With ωB97X-D3(BJ), we obtain for the exchange reaction SiH2I2(g) + SiCl(CH3)3(g) → SiHClI2(g) + SiH(CH3)3(g) a distance between the newly bonded Si and Cl atoms in the first product of 2.03 Å, a Mayer bond index for the Si-Cl bond formed in the first product of 1.21, a net atomic charge of Si in the first product by Hirshfeld partitioning of 0.25 e, a newly formed Si–H bond distance in product 2 of 1.49 Å, a MBO(Si–H) for the new bond in the second product of 0.94 and a Si Hirshfeld charge (product 2) of 0.36 e.